Calculated properties

## monoclinic Cs$_4$Pd$_2$Te$_3$Se in C2/m, monoclinic, Cm order with 0% unlike pairs
r²SCAN results
formation energy from the elements: -0.99 eV/atom

## monoclinic TaWHf$_2$C$_4$ in C2/m, monoclinic
PBEsol results
formation energy from the elements: -0.70 eV/atom